First-principles data

slab model of the monoclinic ZrO$_{2}$ (111) surface (P21/c, free-standing, 5 cation layers), with 1 adsorbed H$_{2}$O per face in a 49 Å² surface unit cell by r2SCAN+rVV10 (remark: not checked against measurements; sensitive to the arrangement of H; the k-mesh can miss a band edge) => IP (average of both sides) 7.02 eV, electron affinity averaged over both surfaces 2.73 eV, calculated electronic band gap (counting any surface states) 4.29 eV
intermetallic LaMg$_{2}$Cu$_{9}$ (space group P6$_{3}$/mmc, hexagonal), structure optimized with r2SCAN by PBEsol + Boltzmann transport with a constant mean free path (remark: the same calculation in r2SCAN missed its lab check) => apparent carrier concentration from the magnitude of the mean Hall coefficient at 295 K 3.16 ×10²² cm⁻³, μ$_{H}$/λ at 295 K (mean free path λ in nm) 1.21 cm²/Vs
amorphous ternary oxide containing indium and zinc in a mole ratio of 1 to 1, Zn atom (neighbours O at 1.82, 1.85 and 1.91 Å; nearest metal Zn at 2.94 Å; 3.29 Å from the defect) at an O vacancy (charge +2; the missing O was bonded to 3 In and 1 Zn; nearest metals Zn at 2.1 Å, In at 2.4 Å, In at 2.6 Å, In at 2.7 Å and Zn at 2.8 Å) by r2SCAN meta-GGA (remark: not checked against measurements; a learned potential made the glass; without the cell's charged background, about 0.2 eV higher per unit of positive charge; with the core hole its sign may differ) => initial-state contribution to the Zn 1s binding energy shift from the average over Zn atoms in the defect-free film 0.66 eV, initial-state zinc 1s core-electron binding energy minus that of the same atom without the defect 0.31 eV
gas-phase dissociative electron attachment e⁻ + GaMe(NH2)2 → Ga(NH2)2 + CH3⁻ by ωB97M-V//ωB97X-D3(BJ) (remark: not checked against measurements) => 0 K thermochemical threshold energy 3.32 eV
amorphous InGaZnO$_{4}$, O atom (bonded to 2 In, 1 Ga and 1 Zn; 3.43 Å from the defect) at an O vacancy holding two H (charge +2; as one H on metal and a hydroxyl; the missing O was bonded to 1 In, 1 Ga and 1 Zn; nearest metals Zn at 1.9 Å, Ga at 2.0 Å, In at 2.5 Å, Ga at 2.7 Å and Ga at 3.1 Å) by HSE06 on r2SCAN geometries (remark: such values missed their lab check; a learned potential made the glass) => nuclear quadrupole coupling constant C_Q of ¹⁷O 0.44 MHz
a single Rh adatom on Rh(111) with In in a quarter of its top layer by transition-state theory on PBEsol (remark: not checked against measurements; the added element's arrangement is assumed) => single-path hopping rate in the most favourable direction at 25 °C 4.3 s⁻¹, single-path hopping rate in the most favourable direction at 100 °C 890 s⁻¹, single-path hopping rate in the most favourable direction at 250 °C 390000 s⁻¹, single-path hopping rate in the most favourable direction at 400 °C 1.1e+07 s⁻¹
gaseous Ti(OEt)2, name: diethoxotitanium by B2GP-PLYP-D3(BJ)//ωB97X-D3(BJ) (remark: not checked against measurements) => vertical IE 6.41 eV, ionization energy (adiabatic) 6.21 eV
gaseous AlMe2(SiMe3)⁺, doublet, cation of: dimethyl(trimethylsilyl)aluminium by ωB97X-D3(BJ) => net atomic charge of aluminum in the Hirshfeld scheme 0.65 e, Hirshfeld partial charge on each Me ligand -0.06 e, Hirshfeld charge on the trimethylsilyl ligand 0.48 e, Al Hirshfeld spin population 0.27, Hirshfeld spin population on each methyl ligand 0.07, Hirshfeld spin population on the trimethylsilyl ligand 0.58
Ti(CH$_{3}$)$_{2}$ adsorbed on the Si-terminated C54 TiSi$_{2}$(111) surface by optB88-vdW//rev-vdW-DF2 (remark: the same calculation in rev-vdW-DF2 missed its lab check) => formation energy E$_{f}$ with respect to solid titanium and gaseous CH$_{4}$ and H$_{2}$ 0.48 eV
gaseous C2F3Br⁻, doublet, anion of: bromotrifluoroethylene by ωB97X-D3(BJ) => least positive Hirshfeld partial charge among the fluorine atoms -0.12 e, Hirshfeld charge of the most positive fluorine atom -0.10 e, least positive Hirshfeld partial charge among the carbon atoms -0.14 e, Hirshfeld charge of the most positive carbon atom 0.01 e, net atomic charge of bromine in the Hirshfeld scheme -0.54 e, minimum Hirshfeld atomic spin population ρ$_{s}$(F) -0.01
isolated Mo⁰–In⁰ atom pair, lowest state found, V(r)/(Z_1Z_2e²/4πε_0r) by scalar-relativistic r2SCAN (remark: not checked against measurements) => φ(r = 1.4 Å) 0.00218, φ(r = 1.5 Å) 0.00156, φ(r = 1.6 Å) 0.00111, φ(r = 1.8 Å) 0.000535, φ(r = 2 Å) 0.000229, φ(r = 2.2 Å) 5.46e-05
Be (space group P6$_{3}$/mmc, hexagonal), I$_{1}$ stacking fault on (0001) by RPBE on r2SCAN geometries (remark: not checked against measurements) => planar fault energy 230 mJ/m²
Cu$_{2}$O(100) model of the Cu native oxide, with 5.6 bridging OH sites per nm², reaction [C4H9S]* + Ru(tmm)(CO)3 → [C4H9S]Ru(tmm)(CO)2* + CO (Ru(tmm)(CO)3 = tricarbonyl(trimethylenemethane)ruthenium) at a full inhibitor layer of butanethiol (bound by BuSH + OH* → C4H9S* + H2O; 5.6 per nm²), less one molecule per cell,, supercell area 1.43 nm², p$_{gas}$ = 10 Pa by transition-state theory on optB88-vdW//r2SCAN+rVV10 (remark: not checked against measurements; from a constrained structure, not a true saddle; the final products' energy is unknown; with estimated vibrations) => base-10 logarithm of the per-site net rate in s⁻¹ at 150 °C, assuming no competing reactions -45.8, base-10 logarithm of the per-site net rate in s⁻¹ at 250 °C, assuming no competing reactions -37.3, base-10 logarithm of the per-site net rate in s⁻¹ at 350 °C, assuming no competing reactions -31.5
clean W(110), reaction [C4H10O3P]H* + Hf(OtBu)4 → [C4H10O3P]Hf(OtBu)3* + tBuOH (Hf(OtBu)4 = tetrakis(tert-butoxo)hafnium) at a full inhibitor layer of butylphosphonic acid (bound by BuPO3H2 → PC4H10O3* + ½ H2; 5.4 per nm²), supercell area 1.48 nm², p$_{gas}$ = 10 Pa by transition-state theory on optB88-vdW//r2SCAN+rVV10 (remark: not checked against measurements; a lower path may exist; from a constrained structure, not a true saddle; the final products' energy is unknown; with estimated vibrations) => base-10 logarithm of the per-site net rate in s⁻¹ at 150 °C, assuming no competing reactions -67.9, base-10 logarithm of the per-site net rate in s⁻¹ at 250 °C, assuming no competing reactions -56.4, base-10 logarithm of the per-site net rate in s⁻¹ at 350 °C, assuming no competing reactions -48.5
adsorbed [Ru(acac)3] on the (0001) surface of ruthenium, acac: acetylacetonate by rev-vdW-DF2 (remark: an adsorbed state has a lower form, perhaps behind a barrier) => shortest adsorbate-to-substrate C–Ru bond distance 2.14 Å, shortest adsorbate-to-substrate O–Ru bond distance 2.04 Å, d$_{max}$(C-C) within the adsorbate 1.52 Å, longest Ru-O bond length in the adsorbate 2.07 Å, longest C-O bond length in the adsorbate 1.41 Å
NiAl(110) with a terrace F coverage of 4.3 nm⁻², etch step *AlF2 + *F → AlF3(g) (the Al is an adatom, and takes F from the terrace), 0.92 nm² supercell by r2SCAN+rVV10 (remark: the saddle may be that of another motion) => ΔZPE of the barrier -0.01 eV
gas-phase dissociation Al(OEt)⁺ → Al + OEt⁺ (rearranged) by ωB97M-V//ωB97X-D3(BJ) (remark: not checked against measurements) => D(0 K) 2.58 eV
α-cristobalite SiO2(101) with 4.9 Si-H per nm², recoil ejection of SiH from the surface, kick along the outward normal to the group SiH as a whole, which has 3 Si-O bonds to the surface and whose Si lies 1.35 Å below the highest atom, 1.63 nm² cell at 0 K by r2SCAN meta-GGA (remark: on a coarse k-mesh that may miss the band edges) => calculated VBM–CBM gap of the slab before the recoil kick 7.44 eV
isolated Mo adatom on Cu(100) under 1.5% biaxial tensile strain by transition-state theory on r2SCAN+rVV10 (remark: not checked against measurements; the prefactor is assumed, and may be tenfold off) => rate per path of the adatom exchange mechanism with a surface-layer atom at 25 °C 0.23 s⁻¹, rate per path of the adatom exchange mechanism with a surface-layer atom at 100 °C 96 s⁻¹, rate per path of the adatom exchange mechanism with a surface-layer atom at 250 °C 95000 s⁻¹, rate per path of the adatom exchange mechanism with a surface-layer atom at 400 °C 4.4e+06 s⁻¹
Si2N2O (space group Cmc21), F on O's site next to interstitial H, in its lowest form at each charge by r2SCAN meta-GGA (remark: not checked against measurements) => relaxation volume at charge -2, Fermi level at the top of the valence band 4.8 Å³, charge-state -2 relaxation volume, Fermi level pinned to the conduction band edge -16.5 Å³, sensitivity of the defect formation energy to biaxial tensile strain in the (001) plane, charge state -2, electron chemical potential at the VBM -14 meV/%, first derivative of the defect formation energy with respect to tensile strain, [100] uniaxial stress, q = -2, Fermi level pinned at the top of the valence band 0 meV/%
amorphous In$_{2}$O$_{3}$, In atom (neighbours O at 2.07, 2.07, 2.15, 2.15 and 2.29 Å; nearest metal In at 3.24 Å; 2.43 Å from the defect) at an O vacancy (charge +2; the missing O was bonded to 3 In; nearest metals In at 2.4 Å, In at 2.6 Å, In at 2.8 Å, In at 3.8 Å and In at 3.9 Å) by LAK ΔSCF on r2SCAN geometries (remark: not checked against measurements; a learned potential made the glass; without the cell's charged background, about 0.2 eV higher per unit of positive charge) => In 3d core-level binding energy shift relative to the In average in the defect-free film 0.29 eV
N atom in an interstitial site at the Σ5 (310) symmetric tilt grain boundary with tilt axis [001] in fluorite NiSi$_{2}$, solute coverage of one atom per 0.92 nm² by r2SCAN meta-GGA (remark: not checked against measurements) => lowest segregation energy relative to an interstitial site in bulk NiSi$_{2}$ (negative = favored) -1.81 eV
Cl/TiN(100) with 11.2 Cl atoms nm⁻² adsorbed on the originally clean surface, 0.71 nm² supercell by r2SCAN+rVV10 (remark: a rebuilt layer, which a real surface needn't reach; from a provisional projection) => average Ti-N back-bond ICOHP before surface modification (bonds that stay intact, surface Ti that receives 1 added Cl) -3.52 eV, mean ICOHP of the intact Ti–N back bonds after modification, for surface Ti bonded to 1 added Cl -3.27 eV
complexation reaction [Cr(H$_{2}$O)$_{6}$]³⁺ + C$_{2}$H$_{8}$N$_{2}$ = [Cr(C$_{2}$H$_{8}$N$_{2}$)(H$_{2}$O)$_{4}$]³⁺ + 2 H$_{2}$O in water, ligand, in any protonation state: ethylenediamine by ωB97M-V/SMD//B3LYP-D4 with no outer waters (remark: this method missed its lab check; the method's mean absolute error on like measurements is 8.1 log units) => common logarithm of the equilibrium binding constant at 25 °C 18.0, ΔG° of reaction at 25 °C -102.8 kJ/mol